{"formula": "SrAlF5", "sg": "P21/c", "case": "Si on Al's site, site 4e at 0.3 0.21 0.66", "xc": "hybrid DFT (HSE06)", "transition level above valence band (+1/-1) [eV]": 7.80, "transition level below conduction band (+1/-1) [eV]": 2.02}
{"formula": "Sr5Ga6O14", "sg": "#14", "case": "Ga_i defect", "xc": "hybrid DFT (HSE06)", "transition level above valence band (+3/+1) [eV]": 2.76, "transition level below conduction band (+3/+1) [eV]": 2.00}
{"formula": "GaNbO4", "sg": "#12", "case": "Ga_Nb defect", "xc": "hybrid DFT (HSE06)", "transition level above valence band (-1/-2) [eV]": 2.41, "transition level below conduction band (-1/-2) [eV]": 2.71}
{"formula": "BaGa(BO3)F2", "sg": "#176", "case": "V_Ga defect", "xc": "r2SCAN with HSE06 band edges", "transition level above valence band (0/-1) [eV]": 2.10, "transition level below conduction band (0/-1) [eV]": 5.11, "transition level above valence band (-1/-2) [eV]": 2.52, "transition level below conduction band (-1/-2) [eV]": 4.69, "transition level above valence band (-2/-3) [eV]": 3.25, "transition level below conduction band (-2/-3) [eV]": 3.97}
{"formula": "HgZnS2", "sg": "#115", "case": "La_Hg defect", "xc": "DD-RSH-CAM", "transition level above valence band (+1/0) [eV]": 1.91, "transition level below conduction band (+1/0) [eV]": 0.00}
{"formula": "HfZrO4", "sg": "#65", "case": "Ti_Zr defect", "xc": "hybrid DFT (HSE06)", "remark": "further charges may be stable", "transition level above valence band (+2/0) [eV]": 0.48, "transition level below conduction band (+2/0) [eV]": 4.82, "transition level above valence band (0/-1) [eV]": 3.44, "transition level below conduction band (0/-1) [eV]": 1.87, "transition level above valence band (-1/-2) [eV]": 5.01, "transition level below conduction band (-1/-2) [eV]": 0.29}
{"formula": "dreyerite (BiVO4)", "case": "Bi_V defect", "xc": "hybrid DFT (HSE06)", "remark": "further charges may be stable", "transition level above valence band (+3/+2) [eV]": 0.49, "transition level below conduction band (+3/+2) [eV]": 3.25, "transition level above valence band (+2/+1) [eV]": 0.70, "transition level below conduction band (+2/+1) [eV]": 3.04, "transition level above valence band (+1/0) [eV]": 0.87, "transition level below conduction band (+1/0) [eV]": 2.87}
{"formula": "BiCuW2O8", "sg": "P-1", "case": "F on O's site, site 2i at 0.5 0.73 0.92", "xc": "hybrid DFT (HSE06)", "remark": "further charges may be stable", "transition level above valence band (+1/0) [eV]": 1.42, "transition level below conduction band (+1/0) [eV]": 0.93}
{"formula": "Tl3BS3", "sg": "#11", "case": "B_S defect", "xc": "hybrid DFT (HSE06)", "transition level above valence band (+3/+1) [eV]": 0.48, "transition level below conduction band (+3/+1) [eV]": 1.28}
{"formula": "SrAl2Sb2O7", "sg": "R32", "case": "Te on Sb's site", "xc": "hybrid DFT (HSE06)", "transition level above valence band (+1/0) [eV]": 3.33, "transition level below conduction band (+1/0) [eV]": 1.05, "transition level above valence band (0/-1) [eV]": 3.66, "transition level below conduction band (0/-1) [eV]": 0.71, "transition level above valence band (-1/-2) [eV]": 4.11, "transition level below conduction band (-1/-2) [eV]": 0.26}
{"formula": "GeIrSe", "sg": "#4", "case": "I_Se defect, 2a position with (x, y, z) = (0.15, 0.75, 0.62)", "xc": "r2SCAN with HSE06 band edges", "remark": "further charges may be stable", "transition level above valence band (+1/0) [eV]": 1.24, "transition level below conduction band (+1/0) [eV]": 0.11}
{"formula": "InAl2As3", "sg": "#9", "case": "Mg_In defect", "xc": "DD-RSH-CAM", "transition level above valence band (0/-1) [eV]": 0.04, "transition level below conduction band (0/-1) [eV]": 2.13}
{"formula": "Ba3NF3", "sg": "#11", "case": "O_N defect", "xc": "hybrid DFT (HSE06)", "transition level above valence band (+1/0) [eV]": 2.26, "transition level below conduction band (+1/0) [eV]": 0.01}
{"formula": "Cu6TaNbSe8", "sg": "#216", "case": "V_Ta defect", "xc": "hybrid DFT (HSE06)", "remark": "further charges may be stable", "transition level above valence band (0/-1) [eV]": 0.85, "transition level below conduction band (0/-1) [eV]": 1.45, "transition level above valence band (-1/-2) [eV]": 1.61, "transition level below conduction band (-1/-2) [eV]": 0.68}
{"formula": "Hf3SiO8", "sg": "#121", "case": "Hf_i defect", "xc": "DD-RSH-CAM", "remark": "further charges may be stable", "transition level above valence band (+4/+2) [eV]": 4.81, "transition level below conduction band (+4/+2) [eV]": 2.71, "transition level above valence band (+2/+1) [eV]": 5.97, "transition level below conduction band (+2/+1) [eV]": 1.55, "transition level above valence band (+1/0) [eV]": 6.04, "transition level below conduction band (+1/0) [eV]": 1.48}
{"formula": "CdPtGeO5", "sg": "#15", "case": "V_Cd defect", "xc": "r2SCAN with HSE06 band edges", "remark": "further charges may be stable", "transition level above valence band (-1/-2) [eV]": 0.93, "transition level below conduction band (-1/-2) [eV]": 1.44}
{"formula": "CeHf3O8", "sg": "#2", "case": "O_i defect", "xc": "hybrid DFT (HSE06)", "remark": "further charges may be stable", "transition level above valence band (+2/0) [eV]": 0.77, "transition level below conduction band (+2/0) [eV]": 3.15, "transition level above valence band (0/-2) [eV]": 2.29, "transition level below conduction band (0/-2) [eV]": 1.63}
{"formula": "Li4GeO4", "sg": "#63", "case": "F_O defect, at (0, 0.2, 0.51), Wyckoff 8f", "xc": "hybrid DFT (HSE06)", "transition level above valence band (+1/0) [eV]": 4.44, "transition level below conduction band (+1/0) [eV]": 1.75, "transition level above valence band (0/-1) [eV]": 4.50, "transition level below conduction band (0/-1) [eV]": 1.69}
{"formula": "LiScO2", "sg": "#141", "case": "C_O defect", "xc": "r2SCAN with HSE06 band edges", "transition level above valence band (+1/0) [eV]": 2.70, "transition level below conduction band (+1/0) [eV]": 3.06, "transition level above valence band (0/-1) [eV]": 3.20, "transition level below conduction band (0/-1) [eV]": 2.55, "transition level above valence band (-1/-2) [eV]": 3.77, "transition level below conduction band (-1/-2) [eV]": 1.98}
{"formula": "Ag2SiO3", "sg": "#19", "case": "P_Si defect", "xc": "DD-RSH-CAM", "transition level above valence band (+1/0) [eV]": 3.06, "transition level below conduction band (+1/0) [eV]": 0.09}
{"formula": "zinc-blende GaAs", "case": "Si_Ga–V_As pair", "xc": "hybrid DFT (HSE06)", "remark": "Si_Ga–v_As(-1) can rearrange into a lower defect; Si_Ga–v_As can rearrange into a lower defect", "transition level above valence band (0/-1) [eV]": 1.11, "transition level below conduction band (0/-1) [eV]": 0.24}
{"formula": "baddeleyite-type HfO2", "case": "Sn_Hf–Sr_Hf pair", "xc": "PBE0", "remark": "some electrons of Sn_Hf–Sr_Hf(-4) may be the host's own", "transition level above valence band (-2/-4) [eV]": 5.34}
{"formula": "Hg4BeSe5", "sg": "#82", "case": "Hg_Se defect", "xc": "hybrid DFT (HSE06)", "transition level above valence band (+2/+1) [eV]": 0.62, "transition level below conduction band (+2/+1) [eV]": 0.00, "transition level above valence band (+1/0) [eV]": 0.62, "transition level below conduction band (+1/0) [eV]": 0.00}
{"formula": "monoclinic Ga2O3", "case": "C_O–F_O pair", "xc": "DFT (r2SCAN)", "remark": "the host may rearrange around C_O–F_O(+3)", "transition level above valence band (+3/+1) [eV]": 1.15}
{"formula": "zinc-blende InP", "sg": "#216", "case": "Zn_In–Zn_In pair", "xc": "DFT (r2SCAN)", "remark": "the host may rearrange around Zn_In–Zn_In(0)", "transition level above valence band (0/-2) [eV]": -0.06}
{"formula": "CsRb2CdH5", "sg": "#140", "case": "Rb_Cd defect", "xc": "r2SCAN with HSE06 band edges", "transition level above valence band (+3/+1) [eV]": 1.15, "transition level below conduction band (+3/+1) [eV]": 2.63}
{"formula": "Ga4As3P", "sg": "#215", "case": "As_i defect", "xc": "r2SCAN with HSE06 band edges", "transition level above valence band (0/-1) [eV]": 1.00, "transition level below conduction band (0/-1) [eV]": 0.67}
{"formula": "Zn4Se3S", "sg": "#160", "case": "V_Se defect, 3a position with (x, y, z) = (0, 0, 0.81)", "xc": "hybrid DFT (HSE06)", "remark": "further charges may be stable", "transition level above valence band (+2/0) [eV]": 1.34, "transition level below conduction band (+2/0) [eV]": 1.13, "transition level above valence band (0/-2) [eV]": 2.40, "transition level below conduction band (0/-2) [eV]": 0.07}
{"formula": "LaGaOS2", "sg": "Pbcm", "case": "F on O's site", "xc": "hybrid DFT (HSE06)", "transition level above valence band (+1/-1) [eV]": 2.38, "transition level below conduction band (+1/-1) [eV]": 0.66}
{"formula": "Sr7GeN6", "sg": "#60", "case": "O_N defect, 8d site (0.17, 0.09, 1.0)", "xc": "r2SCAN with HSE06 band edges", "transition level above valence band (+1/0) [eV]": 2.14, "transition level below conduction band (+1/0) [eV]": 0.01}
{"formula": "Cd4Te3S", "sg": "#31", "case": "F_Te defect, 2a position with (x, y, z) = (0, 0.16, 0.62)", "xc": "r2SCAN+rVV10 with HSE06 band edges", "transition level above valence band (+1/-1) [eV]": 1.22, "transition level below conduction band (+1/-1) [eV]": 0.42}
{"formula": "HfSiO4", "sg": "I41/amd", "case": "Al on Si's site next to Si on Hf's site", "xc": "PBE0", "remark": "Al_Si–Si_Hf(+1) can rearrange into a lower defect; Al_Si–Si_Hf can rearrange into a lower defect; the host may rearrange around Al_Si–Si_Hf(+1)", "transition level above valence band (+1/0) [eV]": 0.91}